Formula & Symmetry & System & Functional & Remark & Mean electronic relative permittivity & Long-wavelength refractive index (mean over directions) \\
\hline
Ga$_2$SiSe & I-42d & (100) plane strained biaxially by -0.5% & DFT (PBEsol) & doubtful & 13.20 & 3.633 \\
AlGa$_4$P$_3$As$_2$ & R3m & - & DFT (PBEsol) & doubtful & 11.08 & 3.328 \\
TiSiO$_4$ & Cmmm & - & r2SCAN+D3(BJ) & - & 5.135 & 2.266 \\
Zn$_4$CdMgSe$_4$STe & P1 & - & DFT (r2SCAN) & - & 6.007 & 2.451 \\